Calculated properties

Zr (P63/mmc), Cr migration by the interstitial mechanism by r²SCAN → magnetic moment of Cr (in the lowest state) 1.34 μB, relaxation volume (in the lowest state) 13.6 Å³, shortest Cr-Zr distance (in the lowest state) 2.26 Å
Ti5Si3 (P63/mcm), Cr migration by the interstitial mechanism by PBEsol on r2SCAN geometries → magnetic moment of Cr (at the transition state) 0 μB
hexagonal Os (P63/mmc), substitutional Cr dopant (CrOs) by RPBE on r2SCAN geometries → magnetic moment of Cr 0 μB
trigonal Ta2N (P-31m), vacancy-mediated migration of Cr, replacing tantalum, with a tantalum-site vacancy as its partner by optB86b-vdW on r2SCAN geometries → magnetic moment of Cr (in the lowest state) 1.20 μB
hexagonal HfB2 (P6/mmm), vacancy-mediated migration of Cr, replacing hafnium, with a hafnium-site vacancy as its partner by RPBE on r2SCAN geometries → magnetic moment of Cr (in the lowest state) 1.67 μB
cubic NiAl (Pm-3m), vacancy-mediated migration of Cr, replacing nickel, with a nickel-site vacancy as its partner by optB86b-vdW on r2SCAN geometries → magnetic moment of Cr (at the transition state) 2.32 μB